First-principles data

At the r2SCAN level, SrCuBi (P4/nmm, No. 129) shows a volume of 27 Å³/atom.
According to LAK, ZrScB4 (P6/mmm) (remark: doubtful: it includes the strain energy of another functional's geometry) has a formation energy of -0.9 eV/atom.
According to PBEsol, CdSc2SiO6 (R3, No. 146) has a formation energy of -2.8 eV/atom.
According to r2SCAN, CaMnSb2 (P4/nmm, No. 129) has a lattice constant a of 4.341 Å, a lattice constant c of 11.11 Å, a density of 5.369 g/cm³ and a mean distance to the nearest neighbour of 2.973 Å. When CaMnSb2 (SrZnSb2 type, Pnma) is measured, the density is 5.43 g/cm³ (single crystal, X-ray density, X-ray diffraction).
At the evGW0@r2SCAN level, MgRh2S4 (Fd-3m, No. 227) shows a calculated band gap of 1.7 eV.
According to r2SCAN, BaNaBiTe3 (P2_1/m, No. 11) has an electron effective mass of 0.29 m_e.
According to PBEsol, NiZn7 (Fm-3m, No. 225) (-3.6% biaxial strain in the (111) plane) has a density of states within about 0.2 eV of the Fermi level of 0.293 states/eV per atom, an energy relative to the unstrained cell of 24.82 meV/atom and a mean in-plane stress, positive in tension of -7.945 GPa.
According to PBEsol, NaNbWO6 (P-42_1m, No. 113) (+1% biaxial strain in the (001) plane, other dimensions held) has a hole mass (harmonic mean over directions) of 4.207 m_e, an energy relative to the unstrained cell of 2.272 meV/atom and a mean in-plane stress, positive in tension of 3.188 GPa.